DFT results

crystal; system; method; remark; W 4f7/2 XPS peak position on a Fermi-referenced binding-energy scale calibrated with one measured line [eV]; binding energy offset of the tungsten 4f7/2 photoemission peak from the substrate's own peak [eV]; W 4f7/2 CLS in the initial-state approximation, relative to the substrate peak [eV]; core-hole screening contribution to the W 4f7/2 BE shift relative to the substrate signal [eV]
pristine W(110); "surface W atom (bonded to 2 H and 10 W, and to C of the adsorbate; level with the adsorbate-free surface's top heavy atom) beside reacted Hf(NMe2)4 (split into C8H23HfN4 (on W) and H (on W)), coverage 0.88 per nm²"; r²SCAN ΔSCF on r²SCAN+rVV10 geometries; "its lab check passed, but had no case like this; other products may be lower"; 31.31; -0.08; 0.05; -0.13